compound & space group & theory & MLIP-relaxed volume [A^3/atom] & formation energy ΔE$_f$ with structures relaxed and evaluated by a machine-learned interatomic potential [eV/atom] & energy relative to competing phases from a machine-learning potential at its own optimized geometries [meV per atom] \\
\hline
BBe$_6$CuZn$_4$ & No. 166 & the learned potential PET-MAD, at its own relaxed structure and not DFT's & 9.81 & 0.057 & 115 \\